{"formula": "ZrCu2MgTe4", "sg": "I-42m, #121", "xc": "HSE06", "calculated min. direct gap [eV]": 1.633}
{"formula": "8H-SiC", "sg": "P6_3mc, #186", "case": "at 6 GPa", "xc": "r2SCAN", "calculated min. direct gap [eV]": 3.275, "experiment": "SiC (cubic, F-43m) at ambient pressure: smallest direct gap 6.0 eV (300 K)"}